Calculated properties

crystal, space group, case, functional, mean radial displacement of the defect's first coordination shell (positive outward) [Å], maximum atomic displacement in the host lattice [Å]
NbMoSi, Pnma, "neutral Nb vacancy, 24-atom cell", r²SCAN, -0.025, 0.153
Ge8S3Se5, P1, "neutral S-on-Se antisite (site 3 of 4), 32-atom cell", r²SCAN+rVV10, -0.081, 0.090